Task: estimate the r2SCAN+rVV10 result for the reaction Ru(chd)(CO)3 → C9H7O3Ru* + H* (by C-H scission; Ru(chd)(CO)3 = tricarbonyl(1,3-cyclohexadiene)ruthenium) on bare Co(0001) (0.84 nm² cell).
Answer: transition-state Bader charge of the reacting Co atom 0.13 e, transition-state Bader charge of the reacting C atom -0.10 e and transition-state Bader charge of the reacting H atom -0.13 e

Q: What does r2SCAN+rVV10 give for the reaction Ru(PhEt)(Et-chd) → C16H21Ru* + H* (by C-H scission, and then H2O leaves to the gas, taking the surface's OH with it; Ru(PhEt)(Et-chd) = (1-ethyl-1,4-cyclohexadiene)(ethylbenzene)ruthenium) on native oxide of Co metal (wurtzite CoO(0001) model, 5.7 bridging OH groups per nm²) (1.40 nm² cell)?
A: The transition-state Bader charge of the reacting Co atom is 1.23 e, the transition-state Bader charge of the reacting O atom is -1.22 e, the transition-state Bader charge of the reacting C atom is -0.47 e and the transition-state Bader charge of the reacting H atom is 0.45 e.